Task: estimate the r2SCAN+D4 result for Se replacing I (Se_I) (2-fold site) in PoI4 (polonium tetraiodide) (space group P-1) (1 out of 24).
Answer: net magnetic moment of the simulation cell (spin only) 1 Bohr magnetons and highest spin moment of any atom 0.491 Bohr magnetons

Task: estimate the revTPSS result for Pb replacing Y (Pb_Y) in rock-salt yttrium mononitride (1 out of 16) (remark: doubtful: the moment doesn't fit the electron count, so bands are partly filled on this k-mesh).
Answer: net magnetic moment of the simulation cell (spin only) 0.746 Bohr magnetons and highest spin moment of any atom 0.118 Bohr magnetons

Q: What does AM05 give for a neutral Pb antisite on the Te site (Pb_Te) in ordered PbSe0.5Te0.5 (space group Pmmn) (supercell size: 32 atoms) (remark: doubtful)?
A: The net magnetic moment of the simulation cell (spin only) is 0.250 Bohr magnetons and the highest spin moment of any atom is 0.045 Bohr magnetons.

Task: estimate the DFT (PBEsol) result for Ag replacing Cu (Ag_Cu) (site 5 of 5) in Cu5O13Sc5 (space group P1) (1 out of 10).
Answer: net magnetic moment of the simulation cell (spin only) 0.000 Bohr magnetons and highest spin moment of any atom 0.325 Bohr magnetons

Task: estimate the AM05 result for Pb replacing Bi (Pb_Bi) (site 2 of 2) in Bi2InO6Sc (space group R3) (1 out of 8).
Answer: net magnetic moment of the simulation cell (spin only) 0.999 Bohr magnetons and highest spin moment of any atom 0.189 Bohr magnetons

Q: What does DFT (PBEsol) give for Cu replacing Ni (Cu_Ni) in Mg2NiO4 (space group Imma) (1 out of 4) (remark: doubtful: the moment doesn't fit the electron count, so bands are partly filled on this k-mesh)?
A: The net magnetic moment of the simulation cell (spin only) is 0.788 Bohr magnetons and the highest spin moment of any atom is 0.319 Bohr magnetons.

Task: estimate the DFT-LDA result for As replacing S (As_S) in CsFeLiS2 (space group Cmme) (1 out of 12) (remark: doubtful: the moment doesn't fit the electron count, so bands are partly filled on this k-mesh).
Answer: net magnetic moment of the simulation cell (spin only) 22.67 Bohr magnetons and highest spin moment of any atom 3.214 Bohr magnetons

Q: What does DFT (r2SCAN) give for Ir substituting for Hf in HfGeO4 (space group I41/a) (1 in 10)?
A: The net magnetic moment of the simulation cell (spin only) is 1 Bohr magnetons and the highest spin moment of any atom is 0.565 Bohr magnetons.

Q: What does DFT (PBEsol) give for Mo replacing Nb (Mo_Nb) in Nb3O6Zr (space group R-3) (1 out of 12)?
A: The net magnetic moment of the simulation cell (spin only) is 1 Bohr magnetons and the highest spin moment of any atom is 0.409 Bohr magnetons.

Task: estimate the DFT (r2SCAN) result for a neutral missing N atom (V_N) (2-fold site) in HN2P (space group P212121) (supercell size: 32 atoms).
Answer: net magnetic moment of the simulation cell (spin only) 1 Bohr magnetons and highest spin moment of any atom 0.130 Bohr magnetons

Q: What does SCAN give for Mo replacing Al (Mo_Al) in Rh2O3(II)-type aluminum oxide (12.5% Mo-doped)?
A: The net magnetic moment of the simulation cell (spin only) is 3 Bohr magnetons.

Task: estimate the hybrid DFT (HSE06) result for a neutral missing Ga atom (V_Ga) in Cu2GaMnSe4 (space group I-42m) (supercell size: 32 atoms).
Answer: net magnetic moment of the simulation cell (spin only) 13 Bohr magnetons and highest spin moment of any atom 4.389 Bohr magnetons